DFT results

Task: estimate the DFT (PBEsol) result for a neutral Al vacancy (5-fold site) in CaCu2Al2 in P4/nmm (30-atom cell, from the pure elements).
Answer: defect formation enthalpy ΔHf 1.29 eV

Task: estimate the DFT (r2SCAN) result for Mo13W2 in P-1, triclinic.
Answer: cell volume per atom 15.7 Å^3/atom

Task: estimate the DFT (PBEsol) result for Nb2TiGe6 in C222, orthorhombic.
Answer: density of states within about 0.4 eV of the Fermi energy 0.326 states/eV per atom, shear modulus (VRH average) 115.4 GPa, Young's modulus (Voigt–Reuss–Hill average) 275.3 GPa, Voigt-Reuss-Hill Poisson ratio ν_VRH 0.193, vL (polycrystal) 6.214 km s⁻¹ and vt (polycrystal) 3.832 km s⁻¹

Task: estimate the PBEsol+DMFT result for PdRh2Ir4Cr in P-4m2, tetragonal.
Answer: long-time d-shell moment in the paramagnet (maximum over sites) 0.724 μB, highest instantaneous on-site magnetic moment of the d electrons 2.201 μB and m*/m_band 1.237

Task: estimate the hybrid DFT (HSE06) result for N substituting for O (site 2 of 5) in LuScHfO5 in Cmc21 (1 in 20).
Answer: substitutional energy 5.78 eV

Q: What does DFT (r2SCAN) give for Hg substituting for Tl in Tl3TaS4 in I-43m (1 in 12)?
A: The lattice parameter along the a axis is 7.715 angstrom, the average bond length at the dopant site (4 nearest neighbors) is 2.995 angstrom and the atomic volume change ΔΩ/Ω0 is -1.262 %.

Q: What does DFT (r2SCAN) give for Zr incorporated on the Nb sublattice (ZrNb) in AlIr2NbSr in I-4m2, tetragonal (on 1 of 5 sublattice sites)?
A: The lattice parameter along the a axis is 4.261 angstrom, the lattice constant c is 11.16 angstrom, the average bond length at the dopant site (4 nearest neighbors) is 2.656 angstrom and the atomic volume change ΔΩ/Ω0 is 0.901 %.

Task: estimate the DFT (r2SCAN) result for a neutral Te vacancy in a sheet of Cu2TeCl6 (36-atom cell).
Answer: height difference Δz between the highest and lowest atoms 3.285 angstrom, mean radial displacement of the defect's first coordination shell (positive outward) 0.069 angstrom and largest displacement of a host atom 0.865 angstrom

Q: What does DFT (r2SCAN) give for FeRu2TiC in C2/m, monoclinic?
A: The cell volume per atom is 12.0 Å^3/atom.

Q: What does hybrid DFT (HSE06) give for BiCaS2Cl(100) surface in C2/m, monoclinic (19.7-Å-thick slab)?
A: The E_vac − E_VBM is 5.85 eV.

Q: What does hybrid DFT (HSE06) give for a neutral Sn-on-Pt antisite (SnPt) (next to 4 Pd and 8 Pt) in SnPdPt6 in P4/mmm, tetragonal (32-atom supercell)?
A: The density of states within about 0.4 eV of the Fermi energy is 0.642 states/eV per atom.

Q: What does DFT (PBEsol) give for ordered Cs2Te0.5S0.5Se2 in Cm, monoclinic?
A: The cell volume per atom is 36.8 Å^3/atom.